Computed values

We ran r²SCAN with HSE06 band edges on vanadium incorporated on the Bi sublattice in AgBiF₄ (space group #123) (remark: further charges may be stable) and found that its double donor level (+/2+) above Ev is 1.16 eV, its donor level (0/+) above Ev is 2.22 eV and its donor level (0/+) below Ec is 1.59 eV.